Pt<sub>5</sub>Ge [Cmmm, #65]; PET-OMat-S (machine-learned potential); lowest optical phonon at the zone centre (negative if imaginary) 30.68 cm⁻¹
HfP<sub>2</sub>O<sub>6</sub>F<sub>2</sub> [P-3m1, #164]; rev-vdW-DF2; calculated band gap 4.8 eV
Li<sub>5</sub>NBr<sub>2</sub> [Immm, #71], -1.5% biaxial strain in the (001) plane; DD-RSH-CAM; calculated smallest direct gap 4.656 eV
ScZr<sub>2</sub>Cu<sub>3</sub>Al<sub>3</sub> [Amm2, #38]; HISS+SOC; density of states within about 0.2 eV of the Fermi level 0.372 states/eV per atom
Rh2Co3 [I4/mmm]; MACE-MPA-0 (machine-learned potential); lowest optical phonon at the zone centre (negative if imaginary) 121.7 cm⁻¹
Pd<sub>2</sub>AsTe<sub>3</sub> [P-3m1, #164]; DFT (r2SCAN); volume 23 Å³ per atom
In<sub>6</sub>GaAs<sub>6</sub>Sb [R3m, #160], +3.6% biaxial strain in the (0001) plane, other dimensions held; hybrid DFT (HSE06); calculated band gap 0.0 eV
CsRbNiBr<sub>5</sub> [Imm2, #44], on the lattice of CsRbNiCl5; WC; largest spin moment on one atom 0.681 μB
Zr<sub>2</sub>WAl<sub>2</sub> [P4/mbm, #127]; hybrid DFT (HSE06); bulk modulus 147 GPa
ZnSbSe2I [C2/m], on the lattice of CdSbSe2I; hybrid DFT (HSE06); calculated band gap 1.9 eV
XeC<sub>2</sub>O<sub>4</sub>F<sub>2</sub> [C2/m, #12]; RS-DDH; calculated smallest direct gap 7.402 eV
CaFeNiSi2 [C2]; DFT (PBEsol); density of states within about 0.4 eV of the Fermi level 0.611 states/eV per atom; energy relative to the I-4m2 order 1.533 meV/atom
BaSrTl2I6 [R3], +4.5% uniaxial strain along [0001]; DFT (r2SCAN); onset of strong absorption (10 per μm) 4.145 eV; reflectance at 589 nm 12.02 %; refractive index at 589 nm 2.062; extinction coefficient at 589 nm 0.000; refractive index at 193 nm 1.496; extinction coefficient at 193 nm 1.363
Sc<sub>4</sub>PtNi<sub>2</sub>Sn [R-3m, #166]; r2SCAN+rVV10; volume 18 Å³ per atom
Sr<sub>2</sub>Ta<sub>2</sub>O<sub>7</sub> [C2/m, #12]; DFT (r2SCAN); elastic Debye temperature 274.7 K
Li<sub>3</sub>ClI<sub>2</sub> [Imm2, #44]; DFT-LDA; hole mass (harmonic mean over directions) 1.055 m_e